Compound & Space group & System & Functional & Remark & Result \\
\hline
LT-PtTiGe & - & Te substitutional on Ge (TeGe), 25% Te-doped & PBEsol+SOC & doubtful: the moment doesn't fit the electron count, so bands are partly filled on this k-mesh & net spin moment of the cell 1.833 μB; largest spin moment on one atom 0.445 μB; largest orbital moment on one atom, in size 0.029 μB \\
trigonal KCsSeF6 & P312 & neutral native Se interstitial (Se(i)), cell size N_atoms = 27 & MGGAC & - & net spin moment of the cell 2 μB; largest spin moment on one atom 1.119 μB \\